Calculations on KCaBi [P4/nmm] with r2SCAN+rVV10 yield a static dielectric constant of 12.
Calculations on K2Ti(BO3)2 [R-3m] with DFT-HSE06 yield a static dielectric constant of 12.
Calculations on orthorhombic ZnGeN2 [Pna21] with DFT-r2SCAN yield a static dielectric constant of 10.
Calculations on AgBiO2 [P21/m, #11] with DFT-r2SCAN yield a static dielectric constant of 22.